Computed values

compound & system & theory & remark & QCC C_Q for In-115 [MHz] \\
\hline
amorphous InGaZnO4 with a low mass density of 4.75 g cm⁻³ & In atom (bonded to 5 O; 3.92 Å from the defect) at an O vacancy holding one H (charge -1; as H on metal; the missing O was bonded to 3 In; nearest metals In at 2.0 Å, In at 2.6 Å, In at 2.9 Å, Zn at 3.1 Å and In at 3.6 Å) & LAK on r²SCAN geometries & such values missed their lab check, which had only other elements; a learned potential made the glass; metals trap two of the electrons, and in HSE06 such forms are almost never as stable as charge +1 & 231 \\